{"compound": "MgO", "system": "scandium-nitrogen pair (ScMg–NO), in its lowest form at each charge", "method": "DD-r2SCAN", "remark": "not checked against measurements", "lowest eigenvalue of the elastic dipole tensor in charge state 0 (positive for lattice expansion) [eV]": 7.9, "second-largest principal component of the elastic dipole tensor for charge state 0 (positive if the defect expands the lattice) [eV]": 7.9, "largest principal value of the elastic dipole tensor in charge state 0 (positive for lattice expansion) [eV]": 8.4}
{"compound": "NH3-assisted Si(OH)2F-NHSiH3 + H2O reaction (aqueous Si–N cleavage, silicon nitride cluster model)", "system": "3 further explicit waters, etchant at 1 mol/L, associative path", "method": "ωB97M-V/C-PCM//B3LYP-D4", "remark": "this method missed its lab check", "ΔG(separated reactants → product complex) at 25 °C [kJ/mol]": -15.1}